DFT results

Within MVS, In2Ga2S5Se [C2] is found to have a hole conductivity effective mass (directional harmonic mean) of 0.785 mₑ.